{"formula": "OZn", "case": "(Al_Zn–Ag_Zn) defect complex, charge +1, spin 1/2, about C1 symmetry, nucleus: Zn with 4 O at 1.96 to 1.98 Å, 3.15 Å from the atom with the most spin", "xc": "DD-PBE0 on HSE06 geometries", "remark": "the isotropic part lacks core polarization", "isotropic part of the zinc-67 hyperfine coupling [MHz]": -6.31, "⁶⁷Zn anisotropic hyperfine constant b (A∥ = a + 2b) [MHz]": -1.22}
{"formula": "GaInO4Zn", "sg": "#10", "case": "(Zn_Ga–W_In) defect complex, Ga and Zn ordered in rows, charge +1, spin 1/2, on the In site with 6 O at a mean 2.19 Å, about C1 symmetry, nucleus: Zn with 5 O at 1.96 to 2.25 Å, part of the defect, 3.68 Å from the atom with the most spin", "xc": "DD-PBE0 on HSE06 geometries", "remark": "the isotropic part lacks core polarization", "isotropic part of the zinc-67 hyperfine coupling [MHz]": 1.18, "⁶⁷Zn anisotropic hyperfine constant b (A∥ = a + 2b) [MHz]": 0.07}